Simulation summary

When In2Al3BN6 in P3m1 is calculated with MACE-MPA-0 (machine-learned potential), the mean atomic volume is 11.5 A^3/atom.